hexagonal ordered W0.5Mo0.5Se2 (space group P-6m2, hexagonal), (0001) in-plane biaxial strain of +1.6%
functional: rev-vdW-DF2
cell length a: 3.355 Å
unit-cell parameter c: 12.96 Å
ρ: 7.827 g/cm³
average distance from each atom to its closest neighbor: 2.553 Å
shortest Se–neighbor distance in the first coordination shell: 2.551 Å
largest Se–ligand distance in the first coordination shell: 2.556 Å

monoclinic RbAlPBr (space group Cc, monoclinic), (100) in-plane biaxial strain of +0.5%
functional: vdW-DF-C09
harmonic mean of the directional hole effective masses: 1.721 m₀
energy difference ΔE with respect to the unstrained lattice: 0.178 meV atom⁻¹
average in-plane stress (σ_xx + σ_yy)/2 (tensile > 0): 0.184 GPa